DFT (r2SCAN) predicts that cubic Nb2F5 (Im-3m) has a bulk modulus divided by modulus of rigidity of 2.08, a longitudinal acoustic velocity of 4.92 km s⁻¹, a shear wave velocity of 2.67 km s⁻¹, a Debye velocity of 2.97 km s⁻¹, a T_D of 375 K and a κ_ph,min of 1.0 W/(m·K).